According to PBE, TiBiFe2O6 (space group R3) has a magnetic moment per atom of 0.01 μB per atom.